Simulation summary

| formula | system | functional | remark | H–host nearest-neighbor distance [Å] | coordination number of H |
|---|---|---|---|---|---|
| an extra H atom in amorphous W2C | mean over cells, at the highest saddle of the easiest endless path | r²SCAN | a learned potential made the glass | 1.76 | 3 |